Task: estimate the DD-PBE0 on HSE06 geometries result for Lu on Hf's site next to Nb on Hf's site in monoclinic HfO2 [P21/c] (charge -1, spin 1/2, about C1 symmetry, nucleus: O with 1 Nb at 2.02 Å and 2 Hf at 2.07 to 2.12 Å, 2.02 Å from the atom with the most spin) (remark: the sign means little, as η is near 1).
Answer: ¹⁷O NQCC -1.52 MHz

Q: What does r2SCAN on HSE06 geometries give for a complex of interstitial O and an Y atom occupying an Al lattice site in α-Al2O3 [R-3c] (charge +1, spin 1/2, about C1 symmetry, nucleus: O with 3 Al at 1.85 to 1.98 Å and 1 Y at 2.31 Å, 3.34 Å from the atom with the most spin)?
A: The ¹⁷O NQCC is 2.29 MHz and the net spin within the atom's Voronoi cell is 0.062 electrons.

Q: What does r2SCAN on HSE06 geometries give for a complex of an Y atom occupying a Zr lattice site and a Hf atom occupying a Zr lattice site in baddeleyite (ZrO2) (charge +1, spin 1, about C1 symmetry, nucleus: O with 2 Zr at 2.12 to 2.14 Å, 1 O at 2.26 Å and 1 Y at 2.26 Å, 2.65 Å from the atom with the most spin)?
A: The ¹⁷O NQCC is -8.24 MHz and the net spin within the atom's Voronoi cell is 0.461 electrons.